Computed values

## tetragonal Ir5Cr [P4/mmm]
r2SCAN results
lattice constant a: 2.700 Å
lattice constant c: 11.33 Å
density: 20.37 g/cm³
mean distance to the nearest neighbour: 2.647 Å
shortest distance between two atoms: 2.595 Å

## 2H-CuAlO2 [P63/mmc], As substituting for O, 1 in 16
r2SCAN results
lattice constant a: 2.865 Å
lattice constant c: 11.61 Å
mean distance from the doped site to its 4 nearest neighbours: 2.431 Å
change in volume per atom: 4.472 %

## rhombohedral ZnIr2Sr [R-3m]
PBEsol results
lattice constant a: 4.396 Å
lattice constant c: 16.06 Å

## tetragonal BiRuSc2 [P4/mmm], substitutional zirconium impurity at the scandium site, site fraction 1/16
r2SCAN results
lattice constant a: 3.265 Å
lattice constant c: 7.937 Å
mean distance from the doped site to its 13 nearest neighbours: 3.125 Å
change in volume per atom: 0.086 %

## ZnBi2MnO6 [R3], Cd substituting for Zn, 1 in 4
HSE06 results
lattice constant a: 5.580 Å
lattice constant c: 13.86 Å
mean distance from the doped site to its 6 nearest neighbours: 2.239 Å
change in volume per atom: 2.623 %

## roquesite (InCuS2), substitutional tellurium impurity at the indium site, site fraction 1/8
r2SCAN results
lattice constant a: 5.547 Å
lattice constant c: 11.17 Å
mean distance from the doped site to its 4 nearest neighbours: 2.747 Å
change in volume per atom: 1.285 %

## monoclinic GaIn3N2As2 [Cm]
r2SCAN results
lattice constant a: 12.38 Å
lattice constant b: 3.850 Å
lattice constant c: 6.744 Å

## rhombohedral Ge2Sb4Se3Te5 [R3m]
rVV10 results
lattice constant a: 4.254 Å
lattice constant c: 82.01 Å

## hexagonal InZr3 [P6_3/mmc]
r2SCAN results
lattice constant a: 6.309 Å
lattice constant c: 10.37 Å

## tetragonal Al3Rh4Ti [P4/mmm]
r2SCAN results
lattice constant a: 4.249 Å
lattice constant c: 6.031 Å

## trigonal TlRbS [P3m1], substitutional nitrogen impurity at the sulfur site, site fraction 1/9
r2SCAN results
lattice constant a: 4.297 Å
lattice constant c: 6.326 Å
mean distance from the doped site to its 6 nearest neighbours: 2.775 Å
change in volume per atom: -2.677 %

## tetragonal Al4Ga3ZnLa2 [P-4m2], substitutional silicon impurity at the gallium site (5-fold site), site fraction 1/12
r2SCAN results
lattice constant a: 4.375 Å
lattice constant c: 10.59 Å
mean distance from the doped site to its 5 nearest neighbours: 2.573 Å
change in volume per atom: -0.164 %

## tetragonal VTi2HfN4 [P4mm], substitutional oxygen impurity at the nitrogen site (next to 1 Hf and 5 Ti), site fraction 1/16
r2SCAN results
lattice constant a: 3.047 Å
lattice constant c: 8.601 Å
mean distance from the doped site to its 6 nearest neighbours: 2.272 Å
change in volume per atom: 0.350 %

## monoclinic CuNbHfSi2 [C2/m], substitutional zirconium impurity at the niobium site, site fraction 1/6
r2SCAN results
lattice constant a: 9.721 Å
lattice constant b: 3.801 Å
lattice constant c: 9.384 Å
mean distance from the doped site to its 8 nearest neighbours: 2.807 Å
change in volume per atom: 1.020 %

## monoclinic Hg3SeTe2 [Cm]
r2SCAN results
lattice constant a: 7.890 Å
lattice constant b: 13.70 Å
lattice constant c: 4.564 Å
density: 7.725 g/cm³
mean distance to the nearest neighbour: 2.741 Å
mean distance from Se to its 4 nearest neighbours: 2.705 Å

## tetragonal Al4CoRu3 [P4/mmm], substitutional copper impurity at the cobalt site, site fraction 1/4
r2SCAN results
lattice constant a: 2.967 Å
lattice constant c: 11.74 Å
mean distance from the doped site to its 8 nearest neighbours: 2.583 Å
change in volume per atom: 0.795 %

## Li2HgBr4 [P-42m]
r2SCAN results
lattice constant a: 5.928 Å
lattice constant c: 5.811 Å

## hexagonal Sb2Te [P-3m1], Ca substituting for Sb (site 1 of 3), 1 in 24
r2SCAN+D3(BJ) results
lattice constant a: 4.300 Å
lattice constant c: 17.81 Å
mean distance from the doped site to its 3 nearest neighbours: 3.193 Å
change in volume per atom: -0.044 %

## tetragonal Ni3La4O8 [I4/mmm], substitutional indium impurity at the nickel site (site 2 of 2), site fraction 1/6
r2SCAN results
lattice constant a: 4.012 Å
lattice constant c: 26.17 Å
mean distance from the doped site to its 4 nearest neighbours: 2.164 Å
change in volume per atom: 3.607 %

## tetragonal TiZn2O4 [P4_322], substitutional selenium impurity at the zinc site (6-fold site), site fraction 1/8
r2SCAN results
lattice constant a: 6.060 Å
lattice constant c: 8.512 Å
mean distance from the doped site to its 6 nearest neighbours: 2.350 Å
change in volume per atom: 3.579 %

## hexagonal CoTi3Zr3Se2 [P-62m], substitutional chlorine impurity at the selenium site, Cl doping level: 16.7%
r2SCAN results
lattice constant a: 7.149 Å
lattice constant c: 3.491 Å
mean distance from the doped site to its 9 nearest neighbours: 2.780 Å
change in volume per atom: -0.627 %

## L12 AuCu3 [Pm-3m], In substituting for Au, 1 in 8
r2SCAN results
lattice constant a: 3.746 Å
mean distance from the doped site to its 12 nearest neighbours: 2.671 Å
change in volume per atom: 0.731 %

## tetragonal Al3Ti [I4/mmm], substitutional platinum impurity at the aluminum site (site 4 of 5), Pt doping level: 8.33%
r2SCAN results
lattice constant a: 3.876 Å
lattice constant c: 33.12 Å
mean distance from the doped site to its 12 nearest neighbours: 2.755 Å
change in volume per atom: -0.292 %

## Ti2MoC2Si [P-6m2]
r2SCAN results
lattice constant a: 3.071 Å
lattice constant c: 17.46 Å

## Cd7ZnS2Se6 [Pm], Ag substituting for Cd (site 4 of 7), 1 in 14
r2SCAN results
lattice constant a: 7.389 Å
lattice constant b: 4.208 Å
lattice constant c: 14.06 Å
mean distance from the doped site to its 4 nearest neighbours: 2.623 Å
change in volume per atom: -0.599 %

## monoclinic Cu8Pt2Rh [C2/m]
r2SCAN results
lattice constant a: 13.17 Å
lattice constant b: 3.747 Å
lattice constant c: 5.761 Å

## orthorhombic Ga3Ir4ScLa2 [C222], substitutional strontium impurity at the lanthanum site, site fraction 1/6
r2SCAN results
lattice constant a: 6.008 Å
lattice constant b: 6.013 Å
lattice constant c: 10.82 Å
mean distance from the doped site to its 17 nearest neighbours: 3.386 Å
change in volume per atom: 0.067 %

## Sr2Rh2Ga3 [C2/m], Co substituting for Rh, 1 in 8
r2SCAN results
remark: doubtful: the cells may differ in a second way, such as a distortion that only some of them made, so their differences needn't come from the stated change
lattice constant a: 11.12 Å
lattice constant b: 3.958 Å
lattice constant c: 7.659 Å

## monoclinic SrAs3 [C2/m], substitutional germanium impurity at the arsenic site (6-fold site), Ge doping level: 2.08%
r2SCAN results
lattice constant a: 9.673 Å
lattice constant b: 7.693 Å
lattice constant c: 5.940 Å
mean distance from the doped site to its 2 nearest neighbours: 2.471 Å
change in volume per atom: -0.070 %

## orthorhombic NiRuMoW [Pmm2]
r2SCAN results
lattice constant a: 2.749 Å
lattice constant b: 4.320 Å
lattice constant c: 4.677 Å

## MnCu4Sn [Cm]
PBEsol results
lattice constant a: 8.391 Å
lattice constant b: 4.845 Å
lattice constant c: 4.863 Å

## tetragonal AuPd3Ca2Si4 [P-4m2]
r2SCAN results
lattice constant a: 4.235 Å
lattice constant c: 9.880 Å